First-principles data

rev-vdW-DF2 predicts that amidinate ligand loss from Al(CH<sub>3</sub>CH(CH<sub>2</sub>)CH<sub>3</sub>)(Me-amd)* to give Al(CH<sub>3</sub>CH(CH<sub>2</sub>)CH<sub>3</sub>)* and Me-amd* on Al/Ni-terminated NiAl(110) (Me-amd: N,N'-dimethylacetamidinate) (remark: the saddle has no imaginary mode on a rigid slab) has a Al-N distance in the transition state (breaking bond) of 3.28 Å, a net Bader charge on the adsorbate in the transition state of -0.07 e and a zero-point correction to the forward barrier of 0.00 eV.